{"formula": "(NH2 + H)/Si(100)-(2×1) (one pair on each dimer, every NH2 on the same side of the row)", "case": "etch step (*Si)2(*SiH)Si(NH2) + HF(g) + HF(g) → (*Si)2SiF(NH2) + *SiH2 + HF(g) (HF breaking the Si-Si dimer bond, with a second HF as the proton's relay), computational cell spanning 1.18 nm² in the surface plane", "xc": "HSE06-D3(BJ)//r²SCAN+rVV10 with a ωB97M-V cluster correction", "remark": "r2SCAN+rVV10 missed its lab check on barriers; a higher saddle may lie on the way; the relay never takes the proton", "ΔE‡ relative to the adsorbed reactants [eV]": 2.08, "ΔE_TS vs. isolated reactants [eV]": 0.56, "reverse barrier from an intermediate [eV]": 2.55}
{"formula": "monoclinic-phase HfO2(-111) with no adsorbates", "case": "reaction Sn(NMe2)4 → Sn(NMe2)3* + NMe2* (dissociative adsorption), cell cross-section 1.31 nm² parallel to the surface", "xc": "r²SCAN+rVV10", "remark": "this method missed its lab check on barriers; a higher saddle may lie on the way; a lower path may exist; crowded by its periodic images; the saddle covers only a later part of the step", "forward reaction barrier from the adsorbed state [eV]": 0.59, "energy of the transition state above the separated reactants [eV]": -2.89, "overall activation energy, largest rise from any state to a later one [eV]": 0.59}
{"formula": "clean Ge(111)-(2×2) with adatoms", "case": "reaction SiH2I2(g) → SiH2I* + I* (dissociative adsorption; SiH2I goes to the Ge rest atom and I to the Ge adatom) at an adatom and the nearest rest atom (bare Ge and bare Ge), cell cross-section 1.66 nm² parallel to the surface", "xc": "RPBE//r²SCAN+rVV10", "remark": "r2SCAN+rVV10 missed its lab check on barriers", "forward reaction barrier from the adsorbed state [eV]": 0.15, "energy of the transition state above the separated reactants [eV]": 0.35, "activation energy of the reverse reaction [eV]": 1.05, "overall activation energy, largest rise from any state to a later one [eV]": 0.35}
{"formula": "otherwise clean GaN(10-10)", "case": "reaction NH3(g) + C2H5* → NH2* + C2H6(g) (exchange with a surface group; the molecule's H atom bonds to the surface group's C atom, and the rest of the molecule stays on the surface) at a surface Ga atom, a neighbouring N bears H, 1.32 nm² cell", "xc": "HSE06-D3(BJ)//r²SCAN+rVV10", "remark": "not checked against measurements", "forward reaction barrier from the adsorbed state [eV]": 1.70, "energy of the transition state above the separated reactants [eV]": 0.03, "barrier for the back reaction of the adsorbed products [eV]": 0.25}
{"formula": "θ-TaN(0001), with a full layer of NH in the places of the next N", "case": "reaction N-TaCl4* + NH2 → N-TaCl3(NH2)* + Cl (ligand's substitution by a radical; following N-H* + TaCl5 → N-TaCl4* + HCl; the grafted Ta is bonded to one N of the surface), 0.89 nm² cell", "xc": "RPBE//r²SCAN+rVV10", "remark": "not checked against measurements; its electronic state is in doubt", "forward reaction barrier from the adsorbed state [eV]": 0.44, "energy of the transition state above the separated reactants [eV]": -0.30, "barrier for the back reaction of the adsorbed products [eV]": 0.94, "overall reaction barrier, maximum energy rise from any state to a subsequent state, including product desorption [eV]": 1.62}
{"formula": "bare AlAs(110)", "case": "reaction GaCl3(g) → GaCl2* + Cl* (dissociative adsorption; GaCl2 goes to the As atom and Cl to the Al atom) at two bonded surface atoms (bare Al and bare As), calculated in a cell of 1.36 square nanometers", "xc": "r²SCAN+rVV10", "remark": "this method missed its lab check on barriers; the saddle may be that of another motion", "barrier height ΔE‡ referenced to the adsorbed reactant state [eV]": 0.72, "ΔE_TS (vs. separated reactants) [eV]": -2.06}
{"formula": "4H-SiC(11-20) with all other surface sites terminated by H", "case": "reaction SiCl3CH3(g) → SiCl2CH3* + Cl* (dissociative adsorption; SiCl2CH3 goes to the C atom and Cl to the Si atom) at two bonded surface atoms (bare Si and bare C), calculated in a cell of 1.07 square nanometers", "xc": "RPBE//r²SCAN+rVV10", "remark": "r2SCAN+rVV10 missed its lab check on barriers", "barrier height ΔE‡ referenced to the adsorbed reactant state [eV]": 0.85, "ΔE_TS (vs. separated reactants) [eV]": 1.07, "activation barrier for the reverse reaction [eV]": 0.94, "overall activation energy (maximum energy increase from any state to any later state) [eV]": 1.07}
{"formula": "clean GaSb (110)", "case": "reaction GeH4(g) → GeH3* + H* (dissociative adsorption; GeH3 goes to the Ga atom and H to the Sb atom) at two bonded surface atoms (bare Ga and bare Sb), cell cross-section 1.58 nm² parallel to the surface", "xc": "r²SCAN+rVV10", "remark": "this method missed its lab check on barriers", "forward reaction barrier from the adsorbed state [eV]": 1.01, "energy of the transition state above the separated reactants [eV]": 0.67, "activation energy of the reverse reaction [eV]": 0.72, "overall activation energy, largest rise from any state to a later one [eV]": 1.01}